Computed values

| compound | symmetry | method | stiffness matrix element C44 [GPa] | stiffness matrix element C55 [GPa] | stiffness matrix element C66 [GPa] | stiffness matrix element C15 [GPa] | stiffness matrix element C25 [GPa] | stiffness matrix element C35 [GPa] |
|---|---|---|---|---|---|---|---|---|
| Na3Co(CO3)(PO4) | P21 | r2SCAN+U and HSE06 | 3.0 | 40.9 | 28.7 | 7.2 | 4.0 | -0.3 |